## Ag2CrO4 (silver(I) chromate) [Fd-3m], holes in the valence band
HSE06+SOC results
absolute Seebeck coefficient S(T = 900 K) at doping level N = 1e+18 cm⁻³: 798 μV/K
absolute Seebeck coefficient S(T = 900 K) at doping level N = 1e+19 cm⁻³: 600 μV/K
absolute Seebeck coefficient S(T = 900 K) at doping level N = 1e+20 cm⁻³: 403 μV/K
absolute Seebeck coefficient S(T = 900 K) at doping level N = 1e+21 cm⁻³: 217 μV/K

## Cd4Al6O12S [I-43m], electrons
r²SCAN+SOC results
absolute Seebeck coefficient S(T = 900 K) at doping level N = 1e+18 cm⁻³: -519 μV/K
absolute Seebeck coefficient S(T = 900 K) at doping level N = 1e+19 cm⁻³: -323 μV/K
absolute Seebeck coefficient S(T = 900 K) at doping level N = 1e+20 cm⁻³: -144 μV/K

## K2SiAs2 [Ibam], electrons
HSE06+SOC results
absolute Seebeck coefficient S(T = 900 K) at doping level N = 1e+18 cm⁻³: -695 μV/K
absolute Seebeck coefficient S(T = 900 K) at doping level N = 1e+19 cm⁻³: -497 μV/K
absolute Seebeck coefficient S(T = 900 K) at doping level N = 1e+20 cm⁻³: -303 μV/K
absolute Seebeck coefficient S(T = 900 K) at doping level N = 1e+21 cm⁻³: -138 μV/K

## Au2B2SeS3 [C2], holes
HSE06+SOC results
absolute Seebeck coefficient S(T = 900 K) at doping level N = 1e+18 cm⁻³: 661 μV/K
absolute Seebeck coefficient S(T = 900 K) at doping level N = 1e+19 cm⁻³: 464 μV/K
absolute Seebeck coefficient S(T = 900 K) at doping level N = 1e+20 cm⁻³: 281 μV/K
absolute Seebeck coefficient S(T = 900 K) at doping level N = 1e+21 cm⁻³: 146 μV/K

## Sr3Al3N5 [P-1], holes in the valence band
r²SCAN+SOC results
absolute Seebeck coefficient S(T = 900 K) at doping level N = 1e+18 cm⁻³: 773 μV/K
absolute Seebeck coefficient S(T = 900 K) at doping level N = 1e+19 cm⁻³: 575 μV/K
absolute Seebeck coefficient S(T = 900 K) at doping level N = 1e+20 cm⁻³: 377 μV/K
absolute Seebeck coefficient S(T = 900 K) at doping level N = 1e+21 cm⁻³: 179 μV/K

## CaMg2Ga2N4 [Cm], n-type carriers
HSE06+SOC results
absolute Seebeck coefficient S(T = 900 K) at doping level N = 1e+18 cm⁻³: -451 μV/K
absolute Seebeck coefficient S(T = 900 K) at doping level N = 1e+19 cm⁻³: -257 μV/K
absolute Seebeck coefficient S(T = 900 K) at doping level N = 1e+20 cm⁻³: -98 μV/K

## LiBa2ReN4 [P21/m], n-type carriers
HSE06+SOC results
absolute Seebeck coefficient S(T = 900 K) at doping level N = 1e+18 cm⁻³: -618 μV/K
absolute Seebeck coefficient S(T = 900 K) at doping level N = 1e+19 cm⁻³: -420 μV/K
absolute Seebeck coefficient S(T = 900 K) at doping level N = 1e+20 cm⁻³: -226 μV/K
absolute Seebeck coefficient S(T = 900 K) at doping level N = 1e+21 cm⁻³: -67 μV/K

## AgZn2GaTe4 [I-42m], holes
r²SCAN+SOC results
absolute Seebeck coefficient S(T = 900 K) at doping level N = 1e+18 cm⁻³: 612 μV/K
absolute Seebeck coefficient S(T = 900 K) at doping level N = 1e+19 cm⁻³: 418 μV/K
absolute Seebeck coefficient S(T = 900 K) at doping level N = 1e+20 cm⁻³: 230 μV/K
absolute Seebeck coefficient S(T = 900 K) at doping level N = 1e+21 cm⁻³: 92 μV/K

## Cu2HgGeSe3S [Cm], n-type carriers
r²SCAN+SOC results
remark: The undoped crystal's own electrons and holes change the coefficient by 10 μV/K or more up to 10¹⁸ per cm³ at 300 K, up to 10¹⁹ at 600 K and up to 10¹⁹ at 900 K, and the second set's often at heavier doping and lower temperature too. Those values hang on the gap, and on giving electrons and holes the same relaxation time. r2SCAN usually makes a gap too narrow. HSE06 gives these bands a gap of 0.58 eV
absolute Seebeck coefficient S(T = 900 K) at doping level N = 1e+18 cm⁻³: -77 μV/K
absolute Seebeck coefficient S(T = 900 K) at doping level N = 1e+19 cm⁻³: -102 μV/K
absolute Seebeck coefficient S(T = 900 K) at doping level N = 1e+20 cm⁻³: -132 μV/K

## TiFe [Pm-3m], holes
r²SCAN+SOC results
remark: The undoped crystal's own electrons and holes change the coefficient by 10 μV/K or more up to 10²¹ per cm³ at 300 K, up to 10²¹ at 600 K and up to 10²¹ at 900 K, and the second set's often at heavier doping and lower temperature too. Those values hang on the overlap, and on giving electrons and holes the same relaxation time. HSE06 gives these bands no gap
absolute Seebeck coefficient S(T = 900 K) at doping level N = 1e+18 cm⁻³: 12 μV/K
absolute Seebeck coefficient S(T = 900 K) at doping level N = 1e+19 cm⁻³: 12 μV/K
absolute Seebeck coefficient S(T = 900 K) at doping level N = 1e+20 cm⁻³: 12 μV/K
absolute Seebeck coefficient S(T = 900 K) at doping level N = 1e+21 cm⁻³: 14 μV/K

## SrCaGa4O8 [Imm2], holes in the valence band
HSE06+SOC results
absolute Seebeck coefficient S(T = 900 K) at doping level N = 1e+18 cm⁻³: 844 μV/K
absolute Seebeck coefficient S(T = 900 K) at doping level N = 1e+19 cm⁻³: 646 μV/K
absolute Seebeck coefficient S(T = 900 K) at doping level N = 1e+20 cm⁻³: 448 μV/K
absolute Seebeck coefficient S(T = 900 K) at doping level N = 1e+21 cm⁻³: 253 μV/K

## β-La2WO6 [P212121], holes
r²SCAN+SOC results
remark: The holes are so heavy that they may hop rather than move in bands, which the calculation assumes
absolute Seebeck coefficient S(T = 900 K) at doping level N = 1e+18 cm⁻³: 826 μV/K
absolute Seebeck coefficient S(T = 900 K) at doping level N = 1e+19 cm⁻³: 628 μV/K
absolute Seebeck coefficient S(T = 900 K) at doping level N = 1e+20 cm⁻³: 429 μV/K
absolute Seebeck coefficient S(T = 900 K) at doping level N = 1e+21 cm⁻³: 233 μV/K